Crystal & Symmetry & System & Functional & Remark & Substitutional energy [eV] \\
\hline
V5Se4 & I4/m & Pb substituting for V (7-fold site), 1 in 15 & vdW-DF2 & doubtful: it includes the strain energy of another functional's geometry & 0.37 \\